| compound | case | theory | remark | plane-resolved DOS at E = E$_F$ in cation plane no. 7 [per eV per cation] | plane-resolved DOS at E = E$_F$ in cation plane no. 8 [per eV per cation] |
|---|---|---|---|---|---|
| a shorted capacitor of polar (Pca21) Hf0.5Zr0.5O2 (001) between W(110) electrodes | 8 cation planes thick, ordered alloy, bcc W strained to fit the film, abrupt single-domain model, polarization counted from cubic fluorite, with Mg in place of all the outermost cations and 1 O removed for each outermost cation at its top interface, polarized away from the top interface, planes counted from the interface that the polarization points away from | r2SCAN+rVV10 | not checked against measurements; the film became distorted at an interface | 0.0092 | 0.24 |
| WZ AlN(0001) between (0001)-oriented ruthenium plates with no voltage across them | 8 cation planes thick, hcp Ru strained to fit the film, abrupt single-domain model, with 1/3 N removed for each outermost cation at its top interface, polarized away from the top interface, planes counted from the interface that the polarization points away from | r2SCAN+rVV10 | not checked against measurements | 0.0047 | 0.011 |
| wurtzite AlN(0001) capacitor with shorted MoSi$_2$(110) electrodes | 8 cation planes thick, tetragonal MoSi2 strained to fit the film, abrupt single-domain model, polarized from bottom to top, with one N vacancy in the outermost layer at the top interface, one per 75 Å², neutral cell, planes counted from the interface that the polarization points away from | r2SCAN+rVV10 | not checked against measurements; an electrode reconstructed | 0.013 | 0.023 |
| orthorhombic (Pca2_1) Hf$_{0.5}$Zr$_{0.5}$O$_2$(001) ferroelectric capacitor with Ti-terminated TiN(111) electrodes at zero bias | 8 cation planes thick, ordered alloy, rock-salt TiN strained to fit the film, abrupt single-domain model, polarization counted from cubic fluorite, with Y in place of all the outermost cations and 1/2 O removed for each outermost cation at its top interface, polarized toward the top interface, planes counted from the interface that the polarization points away from | r2SCAN+rVV10 | not checked against measurements | 0.018 | 0.17 |
| a shorted capacitor of wurtzite Zn0.67Mg0.33O (0001) between Re(0001) electrodes | 8 cation planes thick, ordered alloy with zigzag chains of the rarer cation, hcp Re strained to fit the film, single domain, planes counted from the interface that the polarization points away from | r2SCAN+rVV10 | not checked against measurements; an interface reacted | 0.0076 | 0.037 |
| a shorted capacitor of polar (Pca21) ZrO2 (001) between Ti-ended TiN(111) electrodes | 8 cation planes thick, rock-salt TiN strained to fit the film, abrupt single-domain model, polarization counted from cubic fluorite, polarized from bottom to top, with one O moved from the film's outermost layer into the electrode at the top interface, one per 80 Å², neutral cell, planes counted from the interface that the polarization points away from | r2SCAN+rVV10 | not checked against measurements; an electrode reconstructed; the defect may be spread over several sites | 0.14 | 0.32 |
| TiN/Al$_{0.67}$Sc$_{0.33}$N/TiN stack in short circuit ((0001)-oriented wurtzite film, Ti-terminated (111) electrodes) | 8 cation planes thick, ordered alloy with zigzag chains of the rarer cation, rock-salt TiN strained to fit the film, single domain, with In in place of all the outermost cations at its top interface, polarized away from the top interface, planes counted from the interface that the polarization points away from | r2SCAN+rVV10 | not checked against measurements; the electrode is strained by up to 5.6%; an interface reacted | 0.012 | 0.045 |